compound & case & theory & remark & result \\
\hline
Pt impurity at the coincidence-matched Ru(0001)/Ta(110) (bcc) heterointerface & 1 solute per 0.76 nm², 6:5 surface unit cell match, twist angle 19.5°, Ta strain 0.2% and -1.8% & r2SCAN & not checked against measurements; an idealized interface, with no sites tried inside the Ta & segregation energy at the most stable site, relative to a substitutional site in bulk Ru (negative = favorable segregation) -0.50 eV \\
Mg at the Ru(0001)/N-terminated WC-type TaN(0001) coincidence interface & one solute atom per 1.01 nm², with TaN strained 2.2% and 2.2% to fit a 16:13 surface-cell match at 13.9° rotation & RPBE & not checked against measurements; an idealized interface, with no sites tried inside the TaN & segregation energy at the most stable site, relative to a substitutional site in bulk Ru (negative = favorable segregation) -2.06 eV \\
Nb at the Ru(0001)/β-Si$_{3}$N$_{4}$(0001) coincidence interface & one solute atom per 1.58 nm², with Si$_{3}$N$_{4}$ strained 2.6% and 2.6% to fit a 25:3 surface-cell match at 30° rotation & r2SCAN & not checked against measurements; an idealized interface, with no sites tried inside the Si3N4 & segregation energy at the most stable site, relative to a substitutional site in bulk Ru (negative = favorable segregation) -1.17 eV \\
Si solute at the Ru(0001)∥BLG coincidence-lattice interface & substituting for Ru 1.2 Å from the interface plane, one solute atom per 0.82 nm², matched at 13:16 surface cells, rotated by 13.9°, graphene strained by -1% and -1% & r2SCAN+rVV10 & not checked against measurements; an idealized interface, with no sites tried inside the graphene & impurity segregation energy with respect to the substitutional position in bulk Ru (negative = attractive) -0.99 eV \\